Simulation summary

a-InGaZnO (In:Ga:Zn = 1:2:1), 13 O atoms (those within 4 Å of the defect) at an O vacancy holding one H (charge +1; as H on metal; the missing O was bonded to 1 In and 2 Ga; nearest metals Ga at 1.8 Å, Ga at 2.2 Å, In at 3.3 Å, In at 3.4 Å and Ga at 3.5 Å) by r2SCAN meta-GGA (remark: not checked against measurements; a learned potential made the glass; without the cell's charged background, about 0.2 eV higher per unit of positive charge) -> mean initial-state O 1s binding-energy shift (relative to the same atoms without the defect) 0.09 eV